Calculated properties

binary-encounter-Bethe (BEB) theory on G0W0 levels//ωB97X-D3(BJ) gives gaseous NClBr (name: bromochloronitrogen) (remark: this method missed its lab check) a total electron-impact ionization cross section at the peak of 9.21 Å².

binary-encounter-Bethe (BEB) theory on G0W0 levels//ωB97X-D3(BJ) predicts that gaseous Fe(CO)4(OH2) (name: aquatetracarbonyliron) (remark: not checked against measurements) has a total electron-impact ionization cross section at the peak of 19.0 Å² and a peak position of the electron-impact ionization cross section of 96 eV.

binary-encounter-Bethe (BEB) theory on G0W0 levels//ωB97X-D3(BJ) predicts that gaseous ZrPh(OMe)3 (name: trimethoxo(phenyl)zirconium) (remark: not checked against measurements) has a total electron-impact ionization cross section at the peak of 34.5 Å² and a peak position of the electron-impact ionization cross section of 75 eV.

binary-encounter-Bethe (BEB) theory on G0W0 levels//ωB97X-D3(BJ) gives gaseous MoO2Cl(OEt) (name: chloro(ethoxo)dioxomolybdenum) (remark: not checked against measurements) a total electron-impact ionization cross section at the peak of 17.6 Å² and a peak position of the electron-impact ionization cross section of 84 eV.

binary-encounter-Bethe (BEB) theory on G0W0 levels//ωB97X-D3(BJ) gives gaseous HfF2 (name: hafnium difluoride) (remark: not checked against measurements; the spin-orbit correction may lower a closed shell slightly too much) a total electron-impact ionization cross section at the peak of 7.18 Å² and a peak position of the electron-impact ionization cross section of 82 eV.

binary-encounter-Bethe (BEB) theory on G0W0 levels//ωB97X-D3(BJ) predicts that gaseous AsH (name: arsenic monohydride) (remark: this method missed its lab check) has a total electron-impact ionization cross section at the peak of 4.83 Å².

binary-encounter-Bethe (BEB) theory on Hartree-Fock orbitals with an ωB97M-V threshold predicts that gaseous InOI (name: iodooxoindium) (remark: this method missed its lab check) has a total electron-impact ionization cross section at the peak of 10.6 Å².

binary-encounter-Bethe (BEB) theory on G0W0 levels//ωB97X-D3(BJ) gives gaseous InMe2(NiPr2) (name: (diisopropylamido)dimethylindium) (remark: this method missed its lab check) a total electron-impact ionization cross section at the peak of 32.0 Å².